First-principles data

When gaseous BMe2Br⁺ (doublet, cation of: bromodimethylborane) is calculated with ωB97X-D3(BJ), the shortest B-C distance (center to ligand) is 1.527 Å, the longest B-C distance (center to ligand) is 1.624 Å, the B-Br distance is 1.902 Å, the smallest Br-B-C angle is 100 degrees, the largest Br-B-C angle is 130 degrees and the C-B-C angle is 130 degrees.

When gaseous B(allyl)Cl2 is calculated with PBE0-D3(BJ), the shortest B-C distance (centre to ligand) is 1.562 Å, the longest B-C distance (centre to ligand) is 3.657 Å, the B-Cl distance (centre to ligand) is 1.746 Å, the intrinsic atomic orbital charge on the central B is 0.24 e and the Bader charge on the central B is 2.02 e.

We ran PBE0-D3(BJ) on gaseous BMe3(CO) and found that its shortest B-C distance (centre to ligand) is 1.552 Å, its longest B-C distance (centre to ligand) is 1.631 Å, its intrinsic atomic orbital charge on the central B is 0.01 e and its Bader charge on the central B is 1.85 e.

When gaseous BMe2(iPr) (name: isopropyldimethylborane) is calculated with ωB97X-D3(BJ), the shortest B-C distance (center to ligand) is 1.575 Å, the longest B-C distance (center to ligand) is 1.585 Å and the C-B-C angle is 120 degrees.

We ran ωB97X-D3(BJ) on gaseous BMe2(OtBu)⁺ (doublet, cation of: (tert-butoxy)dimethylborane) and found that its shortest B-C distance (center to ligand) is 1.614 Å, its longest B-C distance (center to ligand) is 1.701 Å, its B-O distance is 1.271 Å, its C-B-C angle is 109 degrees, its smallest C-B-O angle is 122 degrees and its largest C-B-O angle is 129 degrees.

We ran r2SCAN on B_i migration in AlTi2C [P6_3/mmc] (B surrounded by 1 C and 2 Ti at the rate-determining saddle point for three-dimensional diffusion) and found that its shortest B-C distance is 1.58 Å, its shortest B-Ti distance is 1.94 Å, its distance of B from the nearest ideal Ti site is 1.50 Å and its length of B's hop is 3.35 Å.

When gaseous BMe3(NCMe)⁺ (doublet, cation of: (acetonitrile)trimethylboron) is calculated with ωB97X-D3(BJ), the shortest B-C distance (center to ligand) is 1.572 Å, the longest B-C distance (center to ligand) is 2.059 Å, the B-N distance is 1.558 Å, the smallest C-B-C angle is 101 degrees, the largest C-B-C angle is 126 degrees and the smallest C-B-N angle is 99 degrees.

When an interstitial B atom in tantalum(IV) carbide (TaC) [Fm-3m] (B at its preferred site, with 3 C and 1 Ta in its coordination shell) is calculated with r2SCAN, the shortest B-C distance is 1.66 Å, the shortest B-Ta distance is 2.08 Å and the distance of B from the nearest ideal Ta site is 1.62 Å.